According to HSE06, NbMnRhAl [F-43m] has an average volume per atom of 14 Å^3/atom.